Computed values

HSE06 at r2SCAN's lattice gives As on Si's site next to interstitial Si in diamond cubic Si (space group Fd-3m) (charge +1, C1 but nearly Cs symmetry, atom: the defect's Si, with 6 Si and 1 As as neighbours) (remark: the structure may be metastable in r2SCAN; further local modes may be missing) a single-atom (Einstein) wavenumber (stiffest axis, with all other atoms held, 64-site cell, one k-point) of 364 cm-1.
r2SCAN predicts that the (N_{O}–H_{i}) defect complex in α-quartz SiO2 (charge +1, C1 symmetry, atom: the defect's H, with 1 N as neighbours) has a single-atom (Einstein) wavenumber (stiffest axis, with all other atoms held) of 3219 cm-1, a single-atom (Einstein) wavenumber (middle axis, with all other atoms held) of 1116 cm-1 and a single-atom (Einstein) wavenumber (softest axis, with all other atoms held) of 459 cm-1.
HSE06 at r2SCAN's lattice predicts that O on C's site next to O on C's site in 4H-SiC (space group P63mc) (4H polytype, charge +2, C1 symmetry, atom: the defect's O with the shorter distance to its nearest Si, with 3 Si as neighbours) has a single-atom (Einstein) wavenumber (stiffest axis, with all other atoms held) of 591 cm-1.
r2SCAN predicts that the (V_{O}–H_{i}) defect complex in monoclinic HfO2 (space group P21/c) (charge -2, at a 4-fold site of O, C1 symmetry, atom: the defect's H, with 3 Hf and 3 O as neighbours) has a single-atom (Einstein) wavenumber (stiffest axis, with all other atoms held) of 1496 cm-1, a single-atom (Einstein) wavenumber (middle axis, with all other atoms held) of 1199 cm-1 and a single-atom (Einstein) wavenumber (softest axis, with all other atoms held) of 801 cm-1.